Calculated properties

compound; space group; case; method; remark; result
Ir; Fm-3m, cubic; step running along the [001] direction on the (110) facet, obtained from the unreconstructed stepped (320) surface with single-layer steps and 6.8 Å terraces; DFT (PBEsol); -; "reduction in step energy per period due to relaxation 51 meV; number of extra broken bonds per step period relative to the terraces (3.25 Å cutoff) 1; repeat distance along the step 3.84 Å; height of the surface step 1.36 Å"
unsupported w-AlN(0001) film (P6_3mc, 6 cation layers); -; (2×2) surface cell, NH2⁻ on the positive face and H⁺ on the negative face, 2 of each added per 33 Å²; PBEsol on r²SCAN+rVV10 geometries; "not checked against measurements; unsure, as the film's gap is nearly or fully closed in r2SCAN+rVV10; includes the effect of the field from its faces' net charge; the bare film is only metastable"; E_ads per charge pair put on the faces of the bare film by taking up NH3 (negative if favourable) -4.880 eV
SiO2 on Si0.5Ge0.5(001) with the in-plane lattice parameter of the Si0.5Ge0.5 fixed to that of Si; -; Si dangling bond (backed by two Si and one Ge, a model of the Pb1 centre) near the interface, 1.0 Å into the Si0.5Ge0.5 from interface 1, total charge 0, reaction: Si• + NH3 → Si-NH2 + H; LC-ωPBE; "one path at one site in one model; the bonds that change differ from those named; the released atom ends up bonded, not free; not checked against measurements"; ETS − EIS 1.88 eV
Se-doped AlN (P63mc, 6.25% of N sites substituted, 3.0×10²¹ cm⁻³); -; regularly spaced neutral dopants, constrained to the pristine r2SCAN cell, no SO coupling; LAK on r²SCAN geometries; "not checked against measurements; the structure may be peculiar to so small a cell"; "VBM energy of the doped crystal relative to the pristine VBM, after alignment at the host cores 0.054 eV; spectral weight retained by the valence band edge 89 %; selenium character of the valence band edge 11 %; VB edge exchange splitting (minority spin minus majority spin) 0.023 eV"
interfacial diffusion of Al along the N-terminated Ir(111)–TiN(111) coincidence boundary; -; 16:13 surface unit cells, twist angle 13.9°, in-plane strain in TiN of 0.8% and 0.8%; RPBE; "the same calculation in r2SCAN missed its lab check; an idealized interface"; "activation energy for migration of the Al–vacancy pair on Ir sites along [-101] 2.27 eV; activation energy for migration of the Al–vacancy pair on Ir sites along [1-21] 2.27 eV; activation energy for migration of the Al interstitial or interstitialcy along [-101] 1.35 eV; activation energy for migration of the Al interstitial or interstitialcy along [1-21] 1.35 eV"
cubic perovskite SrTiO3; -; Sr-site Nb; r2SCAN meta-GGA; -; "distance between Nb and its nearest neighbor O in the +3 charge state 1.96 Å; displacement of Nb from the lattice site in charge state +3 0.59 Å; distance between Nb and its nearest neighbor O in the +2 charge state 2.04 Å; displacement of Nb from the lattice site in charge state +2 0.84 Å"
bare monoclinic HfO2(001); -; "surface O atom (bonded to 2 Hf, and to Mo of the adsorbate; 0.3 Å below the adsorbate-free surface's top heavy atom) beside intact adsorbed MoF6, coverage 0.95 per nm²"; r²SCAN on r²SCAN+rVV10 geometries; "the surface is metastable, as it has a lower form; partly dissociated, with a bond stretched by over 18%; at best metastable, as a reacted form is lower; a bond of the surface opens; less sure, as electrons probably drifted into a level that the hole pulls down"; Bader charge of O with the core hole (hole charge included) -0.67 e
gaseous Pt(OH)Cl(CO)2; -; -; ωB97X-D3(BJ); -; dipole moment μ 4.09 D
gaseous TeH(NCO); -; name: hydrido(isocyanato)tellurium; binary-encounter-Bethe (BEB) theory on Hartree-Fock orbitals with an ωB97M-V threshold; this method missed its lab check; maximum total ionisation cross section by electron impact 8.98 Å²
an extra K atom in amorphous Ni50Ta50; -; relaxed from the largest voids, mean over sites; r2SCAN meta-GGA; a learned potential made the glass; "QTAIM charge of K at the saddle point of the hop with the smallest migration barrier 0.45 e; K Bader volume in the transition state for the lowest-barrier migration hop 13.1 Å^3; K magmom at the transition state of the easiest hop 0 μ_B; dNN(K) at the saddle point of the lowest-barrier hop 2.45 Å"
N on O's site near the interface of amorphous Al2O3 on amorphous InGaZn4O7; -; 0.0 Å into the amorphous Al2O3 from interface 1, at a site bonded to 2 Al + 2 Zn; HSE06 hybrid DFT; "one site in one model; not converged with the cell's size; this method missed its lab check; includes rebonding"; configuration coordinate displacement ΔQ for the +1/-1 transition 17.7 amu^½ Å
near-interface V_Si under pseudomorphic Ge on the (001) face of Si; -; depth 7.5 Å in Si (interface 1), site coordinated by 4 Si; HISS; "one site in one model; the same calculation in HSE06 missed its lab check"; -1/-2 CTL with respect to the VBM of Ge 0.17 eV
one additional O atom incorporated in an amorphous Ta4N5 matrix; -; average over simulation cells, without tunneling correction; PBEsol + harmonic transition-state theory on rescaled r²SCAN geometries and vibrations; "not checked against measurements; a most stable site has a host atom moved to another place, and a lower one may have been missed; a lower path may have been missed; for H in metallic glasses such barriers are mostly above the measured ones; a learned potential made the glass; may be off by several orders of magnitude"; "diffusion coefficient at 25 °C as log₁₀(D/(m²/s)) -66.1; diffusion coefficient at 100 °C as log₁₀(D/(m²/s)) -54.2; diffusion coefficient at 400 °C as log₁₀(D/(m²/s)) -33.0"
4H-SiC; P63mc, hexagonal; As-C pair (As_Si–C_Si), 4H polytype, charge +1, on the Si site with 4 C at 1.88 to 1.89 Å, atom: C with 4 C at 1.67 to 1.68 Å, part of the defect; r²SCAN ΔSCF; such values missed their lab check; "C 1s BE shift referenced to the mean over C sites in the pristine host 3.90 eV; initial-state term of ΔEB(C 1s) (reference: mean over C sites in the perfect lattice) 4.09 eV; final-state contribution to the C 1s core-level shift relative to the average over C sites in the perfect crystal -0.19 eV"
β-phase ZrF4(100) with a single added ZrF4 unit; -; reaction Zr* + 4 F* + 3 Si(CH3)3(OCH3)(g) → ZrF(OCH3)3(g) + 3 SiF(CH3)3(g) at the added Zr atom (originally bonded to 6 F), surface area of 1.54 nm² per cell; HSE06-D3(BJ)//r²SCAN+rVV10; r2SCAN+rVV10 missed its lab check on which materials etch; energy of the overall reaction per atom removed 1.31 eV
nitrogen vacancy near the HfO2/GaN(0001) interface; -; 0.9 Å into the GaN from interface 2 (N-face (000-1) GaN against HfO2), site bonded to 3 Ga + 1 Hf; HSE06 hybrid DFT; "one site in one model; a metastable level; this method missed its lab check"; "ε(+1/0) − E_VBM, GaN 2.87 eV; (+1/0) charge transition level below the CBM of GaN 0.34 eV; thermodynamic transition level ε(+1/0) relative to the valence band maximum of amorphous HfO2 3.54 eV; depth of the (+1/0) defect level below the conduction band edge of amorphous HfO2 2.01 eV; ε(0/-1) − E_VBM, GaN 2.66 eV; (0/-1) charge transition level below the CBM of GaN 0.55 eV"